DFT results

Q: What does rev-vdW-DF2 give for a neutral Pt vacancy (site 1 of 4) in Ca2Pt7ZnP3 (space group I-4m2) (26-atom cell)?
A: The DOS within ~0.4 eV of E_F is 0.351 states/eV per atom.

Q: What does GGA-PBEsol give for Li2SrSe2 (lithium strontium selenide) (space group P-3m1) (remark: without LO-TO splitting)?
A: The ω_max(Γ) is 353 1/cm.

Task: estimate the HSE12s result for intermetallic PtAu2Zn (space group P4mm).
Answer: DOS within ~0.4 eV of E_F 0.242 states/eV per atom

Task: estimate the GGA-PBEsol result for W3GeSi5 (space group I4mm).
Answer: elastic tensor component C33 523.0 GPa, elastic tensor component C44 202.4 GPa, isotropic Poisson ratio (VRH) 0.168, longitudinal sound speed in the polycrystalline material 6.809 km s⁻¹, transverse acoustic velocity v_T in polycrystalline form 4.301 km s⁻¹ and θ_D from elastic constants 590.1 K

Task: estimate the HSE result for the (110) surface of ζ-Fe2N-type CV2 (film thickness 7.1 Å) (remark: doubtful: it includes the strain energy of another functional's geometry).
Answer: surface formation energy 3.37 J/m²

Q: What does r²SCAN give for the (10-10) surface of Cd5ZnSe6 (cadmium zinc selenide) (space group P31m) (film thickness 6.4 Å)?
A: The theoretical smallest valence-to-conduction band gap at the same k-point is 2.142 eV.

Q: What does HSE give for SrCa2PdAl3Ge2 (space group Amm2)?
A: The longitudinal sound speed in the polycrystalline material is 5.441 km s⁻¹, the transverse acoustic velocity v_T in polycrystalline form is 3.316 km s⁻¹ and the θ_D from elastic constants is 393.1 K.

Task: estimate the r²SCAN result for the (110) surface of MgPtAs (space group F-43m) (12.8 Å film).
Answer: DOS within ~0.2 eV of E_F 0.414 states/eV per atom

Task: estimate the r²SCAN result for In3GaAs4 (indium gallium arsenide) (space group P-4m2).
Answer: lattice constant a 4.237 angstrom and c 24.05 angstrom

Q: What does PET-MAD-S 1.6 (machine-learned potential) give for CsScCdBr6 (cesium scandium cadmium bromide) (space group P312) (remark: without LO-TO splitting)?
A: The ω_max(Γ) is 254 1/cm.

Q: What does r2SCAN+SOC give for La3HfSb5 (space group P63/mcm)?
A: The DOS within ~0.4 eV of E_F is 0.288 states/eV per atom.

Q: What does r2SCAN+SOC give for the Zn_Bi^0 defect in intermetallic Sc6ZnBi2 (space group P-62m) (supercell size: 27 atoms, reference: pure elements)?
A: The E_f is 1.64 eV.

Task: estimate the HSE result for the V_As^0 defect (next to 2 Al and 2 In) in In3Al2P2As3 (space group Imm2) (supercell size: 30 atoms, reference: pure elements) (remark: doubtful: it includes the strain energy of another functional's geometry).
Answer: E_f 3.62 eV

Task: estimate the r²SCAN result for a neutral O interstitial in LaCo2B2 (space group I4/mmm) (25-atom cell).
Answer: DOS within ~0.4 eV of E_F 0.358 states/eV per atom

Q: What does r2SCAN+rVV10 give for Li2VF6 (lithium vanadium fluoride) (space group P42/mnm)?
A: The largest local spin magnetic moment μ_spin is 0.835 Bohr magnetons.

Task: estimate the r²SCAN result for the Cd_Mn defect (site 2 of 2) in intermetallic Mn3CuAl4 (space group P4/mmm) (sublattice concentration 1/12).
Answer: DOS within ~0.4 eV of E_F 0.414 states/eV per atom, spin polarization near E_F -21.05 %, M_tot per cell 30.52 Bohr magnetons and largest local spin magnetic moment μ_spin 3.237 Bohr magnetons

Q: What does r²SCAN give for Ni substituting for Ta in D022 TaPd3 (space group I4/mmm) (1 in 9)?
A: The DOS within ~0.4 eV of E_F is 0.421 states/eV per atom, the spin polarization near E_F is -1.43 %, the M_tot per cell is 1.773 Bohr magnetons and the largest local spin magnetic moment μ_spin is 1.102 Bohr magnetons.

Task: estimate the PET-OMAD-S (machine-learned potential) result for Ga substituting for Si (site 2 of 2) in SnSiGe2 (space group P-4m2) (1 in 6).
Answer: substitution energy -0.07 eV

Q: What does HSE give for the (110) surface of intermetallic VW3Cr4 (space group P4/mmm) (film thickness 10.5 Å)?
A: The work function is 4.84 eV.

Task: estimate the HSE result for the V_Sr^0 defect in intermetallic SrAg3Ga2 (space group P6/mmm) (supercell size: 36 atoms, reference: pure elements) (remark: doubtful: it includes the strain energy of another functional's geometry).
Answer: E_f 1.98 eV

Task: estimate the HSE12 result for the (001) surface of MgAgF4 (magnesium silver fluoride) (space group P21/c) (film thickness 8.1 Å).
Answer: DOS within ~0.2 eV of E_F 0.307 states/eV per atom

Q: What does HSE give for the (110) surface of intermetallic ScPtAgZn (space group F-43m) (film thickness 9.0 Å)?
A: The work function is 4.04 eV.

Q: What does r²SCAN give for Ba6ZrO8 (space group Fm-3m)?
A: The longitudinal sound speed in the polycrystalline material is 4.949 km s⁻¹, the transverse acoustic velocity v_T in polycrystalline form is 2.740 km s⁻¹ and the θ_D from elastic constants is 330.3 K.

Task: estimate the r2SCAN+D3(BJ)-ATM result for the B_C defect (next to 3 Hf and 3 W) in Hf2Nb2WC5 (hafnium niobium tungsten carbide) (space group R3m) (sublattice concentration 1/20).
Answer: substitution energy 0.16 eV

Task: estimate the r²SCAN result for Mg4ZnNi3O8 (magnesium zinc nickel oxide) (space group P-6m2).
Answer: net magnetic moment μ 0.38 μB/atom

Q: What does PBEsol+DMFT give for intermetallic FeIr4Zn (space group P4/mmm) (remark: not the ground state)?
A: The largest long-lived d-shell local moment in the paramagnetic state is 1.293 Bohr magnetons, the instantaneous d-shell moment (maximum over sites) is 2.176 Bohr magnetons and the QP mass enhancement is 1.628.

Task: estimate the MACE-MPA-0+D3(BJ) (machine-learned potential) result for K2Li2SnTe4 (potassium lithium tin telluride) (space group Fmm2).
Answer: lowest Γ-point phonon frequency excluding acoustic modes (imaginary reported as negative) 46.10 1/cm

Task: estimate the r2SCAN+D3(BJ) result for the Ta_i^0 defect in TaBSe (space group R-3m) (calculated in a cell of 24 atoms).
Answer: DOS within ~0.4 eV of E_F 0.399 states/eV per atom

Task: estimate the MS0 result for the V_Ga^0 defect (site 3 of 3) in intermetallic YFe6Ga6 (space group Immm) (supercell size: 26 atoms, reference: pure elements) (remark: doubtful: it includes the strain energy of another functional's geometry).
Answer: E_f 2.80 eV

Q: What does TM give for the Tl_In defect in chalcopyrite AgInSe2 (sublattice concentration 1/8) (remark: doubtful: it includes the strain energy of another functional's geometry)?
A: The substitution energy is 1.00 eV.

Task: estimate the EAM (force field) result for the (010) surface of Co2Pt2Cu (space group Imm2) (5.4 Å film).
Answer: surface formation energy 2.35 J/m²

Q: What does MACE-MPA-0 (machine-learned potential) give for the (11-20) surface of BaLaPd2P2 (barium lanthanum palladium phosphide) (space group P-3m1) (film thickness 10.5 Å)?
A: The surface formation energy is 1.01 J/m².